First-principles data

Nb2Rh2AlSb [I-42d], on the lattice of Nb2Rh2InSb | PET-OMAD-S (machine-learned potential) | second-order elastic constant C44: 72.36 GPa | Poisson's ratio from the Hill-averaged bulk and shear moduli: 0.262 | speed of sound (longitudinal, polycrystalline): 5.329 km/s | polycrystalline transverse sound velocity: 3.027 km/s | Debye temperature Θ_D from the average sound velocity: 374.6 K
BaLu2PdO5 [No. 127] | SevenNet-0 (machine-learned potential) | second-order elastic constant C44: 64.21 GPa | Poisson's ratio from the Hill-averaged bulk and shear moduli: 0.315 | speed of sound (longitudinal, polycrystalline): 5.059 km/s | polycrystalline transverse sound velocity: 2.631 km/s | Debye temperature Θ_D from the average sound velocity: 367.3 K
Y2PbC [No. 194], constrained to the Y2SnC lattice | SevenNet-l3i5 (machine-learned potential) | second-order elastic constant C44: 45.60 GPa | Poisson's ratio from the Hill-averaged bulk and shear moduli: 0.286 | speed of sound (longitudinal, polycrystalline): 4.444 km/s | polycrystalline transverse sound velocity: 2.434 km/s | Debye temperature Θ_D from the average sound velocity: 287.3 K
Ir2CoAl4 [No. 123], constrained to the Cu2CoAl4 lattice | MACE-MPA-0 (machine-learned potential) | second-order elastic constant C44: 99.52 GPa | Poisson's ratio from the Hill-averaged bulk and shear moduli: 0.327 | speed of sound (longitudinal, polycrystalline): 6.122 km/s | polycrystalline transverse sound velocity: 3.105 km/s | Debye temperature Θ_D from the average sound velocity: 431.1 K
CdHgZn4Se6 [No. 156] | Stillinger-Weber (force field) | second-order elastic constant C44: 21.68 GPa | Poisson's ratio from the Hill-averaged bulk and shear moduli: 0.308 | speed of sound (longitudinal, polycrystalline): 4.051 km/s | polycrystalline transverse sound velocity: 2.132 km/s | Debye temperature Θ_D from the average sound velocity: 244.8 K
LiPd2Sb [No. 225], constrained to the YPd2Sb lattice | HSE | second-order elastic constant C44: 8.22 GPa | Poisson's ratio from the Hill-averaged bulk and shear moduli: 0.353 | speed of sound (longitudinal, polycrystalline): 2.407 km/s | polycrystalline transverse sound velocity: 1.146 km/s | Debye temperature Θ_D from the average sound velocity: 143.1 K
Ba4HgPb2 [R-3m] | SevenNet-l3i5 (machine-learned potential) | second-order elastic constant C44: 8.87 GPa | Poisson's ratio from the Hill-averaged bulk and shear moduli: 0.315 | speed of sound (longitudinal, polycrystalline): 2.355 km/s | polycrystalline transverse sound velocity: 1.224 km/s | Debye temperature Θ_D from the average sound velocity: 115.0 K
Bi4P2Se3 [No. 164] | MACE-MPA-0+D3(BJ) (machine-learned potential) | second-order elastic constant C44: 20.41 GPa | Poisson's ratio from the Hill-averaged bulk and shear moduli: 0.345